Formula; Space group; Case; Method; Remark; Result
α-Al₂O₃; R3̄c; point defect Sc_Al, lowest formation energy configuration for each q; HSEsol; "the supercell may bias an open shell's anisotropy; not checked against measurements"; "biaxial strain coefficient of the formation energy ((001) plane, tensile strain positive) in charge state +1, Fermi energy at the valence-band maximum -184 meV/%; strain derivative of the defect formation energy for uniaxial stress along [100] (tensile strain positive), charge state +1, EF at the VBM, minimum over defect orientations -70 meV/%; strain coefficient of the formation energy (tension positive) for uniaxial loading along [100] with free lateral relaxation, most positive over orientations, charge +1, Fermi level at EV -59 meV/%"
monoclinic HfO₂; P2₁/c; point defect Rhᵢ, lowest formation energy configuration for each q; HSE06; "the supercell may bias an open shell's anisotropy; not checked against measurements"; "biaxial strain coefficient of the formation energy ((001) plane, tensile strain positive) in charge state +2, Fermi energy at the valence-band maximum -131 meV/%; linear coefficient of E_f(ε) for uniaxial stress in the [100] direction, ε > 0 in tension, charge state +2, εF at the VBM -22 meV/%"
HfZrO4; Pc; W on Hf's site next to Y on Zr's site, an ordered alloy, in its lowest form at each charge; DD-r2SCAN; "the supercell may bias an open shell's anisotropy; not checked against measurements"; "biaxial strain coefficient of the formation energy ((001) plane, tensile strain positive) in charge state -1, Fermi energy at the valence-band maximum -66 meV/%; linear coefficient of E_f(ε) for uniaxial stress in the [100] direction, ε > 0 in tension, charge state -1, εF at the VBM 14 meV/%"
cubic CaF₂; -; Na_Ca–Na_Ca pair, lowest formation energy configuration for each q; DD-r2SCAN; "the spin is unsure; the supercell may bias an open shell's anisotropy; not checked against measurements"; "minimum dE_f/dε over defect orientations for biaxial tensile strain in the (001) plane, charge state 0 -92 meV/%; (dE_f/dε_∥)_max over orientations, (001) biaxial strain, tension positive, q = 0 3 meV/%; dE_f/dε for uniaxial stress ∥ [110] (ε > 0 in tension, q = 0, min. over orientations) -45 meV/%; highest slope of formation energy vs. tensile strain among defect orientations, uniaxial stress along [110], charge 0 3 meV/%"
MgO; Fm3̄m; Sc_Mg–Ti_Mg pair, lowest formation energy configuration for each q; r²SCAN; "the supercell may bias an open shell's anisotropy; not checked against measurements"; "minimum dE_f/dε over defect orientations for biaxial tensile strain in the (001) plane, charge state 0 -131 meV/%; (dE_f/dε_∥)_max over orientations, (001) biaxial strain, tension positive, q = 0 -105 meV/%; dE_f/dε for uniaxial stress ∥ [110] (ε > 0 in tension, q = 0, min. over orientations) -86 meV/%; highest slope of formation energy vs. tensile strain among defect orientations, uniaxial stress along [110], charge 0 -13 meV/%"
cassiterite (SnO₂); -; point defect Co_Sn, lowest formation energy configuration for each q; DD-r2SCAN; "the supercell may bias an open shell's anisotropy; not checked against measurements"; "slope of the defect formation energy versus biaxial strain in the (001) plane (tensile positive) for charge state 0 158 meV/%; strain derivative of the defect formation energy under uniaxial tension along [100], charge state 0 32 meV/%"
hafnon (HfSiO₄); -; N_O–Y_Hf pair, lowest formation energy configuration for each q; r²SCAN; "the pair may not be bound; the supercell may bias an open shell's anisotropy; not checked against measurements"; "biaxial strain coefficient of the formation energy ((001) plane, tensile strain positive) in charge state -1, Fermi energy at the valence-band maximum -229 meV/%; strain derivative of the defect formation energy for uniaxial stress along [100] (tensile strain positive), charge state -1, EF at the VBM, minimum over defect orientations -130 meV/%; strain coefficient of the formation energy (tension positive) for uniaxial loading along [100] with free lateral relaxation, most positive over orientations, charge -1, Fermi level at EV -87 meV/%"
baddeleyite (ZrO₂); -; Ta_Zr–V_O pair, lowest formation energy configuration for each q; r²SCAN; "the supercell may bias an open shell's anisotropy; not checked against measurements"; "slope of the defect formation energy versus biaxial strain in the (001) plane (tensile positive) for charge state 0 49 meV/%; strain derivative of the defect formation energy under uniaxial tension along [100], charge state 0 20 meV/%"
α-quartz SiO2; P3221; C on O's site next to interstitial Cu, in its lowest form at each charge; HSEsol; "the spin is unsure; the supercell may bias an open shell's anisotropy; not checked against measurements"; "biaxial strain coefficient of the formation energy ((001) plane, tensile strain positive) in charge state +1, Fermi energy at the valence-band maximum -72 meV/%; strain derivative of the defect formation energy for uniaxial stress along [100] (tensile strain positive), charge state +1, EF at the VBM, minimum over defect orientations -57 meV/%; strain coefficient of the formation energy (tension positive) for uniaxial loading along [100] with free lateral relaxation, most positive over orientations, charge +1, Fermi level at EV -15 meV/%"
hexagonal GeO₂; -; Al_Ge–N_O pair, lowest formation energy configuration for each q; HSE06; "the supercell may bias an open shell's anisotropy; depends on the cell's size; not checked against measurements"; "biaxial strain coefficient of the formation energy ((001) plane, tensile strain positive) in charge state +1, Fermi energy at the valence-band maximum -34 meV/%; strain derivative of the defect formation energy for uniaxial stress along [100] (tensile strain positive), charge state +1, EF at the VBM, minimum over defect orientations -51 meV/%; strain coefficient of the formation energy (tension positive) for uniaxial loading along [100] with free lateral relaxation, most positive over orientations, charge +1, Fermi level at EV 38 meV/%"
Si2N2O; Cmc21; N on O's site next to N on O's site, in its lowest form at each charge; r²SCAN; "the supercell may bias an open shell's anisotropy; not checked against measurements"; "biaxial strain coefficient of the formation energy ((001) plane, tensile strain positive) in charge state +1, Fermi energy at the valence-band maximum -141 meV/%; linear coefficient of E_f(ε) for uniaxial stress in the [100] direction, ε > 0 in tension, charge state +1, εF at the VBM 14 meV/%"
monoclinic Ga₂O₃; -; Ca_Ga–Cl_O pair, lowest formation energy configuration for each q; r²SCAN; "the supercell may bias an open shell's anisotropy; not checked against measurements"; "biaxial strain coefficient of the formation energy ((001) plane, tensile strain positive) in charge state +2, Fermi energy at the valence-band maximum -333 meV/%; linear coefficient of E_f(ε) for uniaxial stress in the [100] direction, ε > 0 in tension, charge state +2, εF at the VBM -63 meV/%"